[harmonic transition-state theory on r2SCAN+rVV10//rev-vdW-DF2] HI(ads) → H(ads) + I(ads) over Mo(110) at 2.9 nm⁻² (CH3)3CN precoverage, A = 1.75 nm² (remark: the same calculation in rev-vdW-DF2 missed its lab check on clean surfaces' barriers; any barrier to entering the layer is left out; the saddle is mainly another motion than the bond's breaking): log10 of the reactive sticking probability at 300 °C, assuming no blocking by the layer = 0.0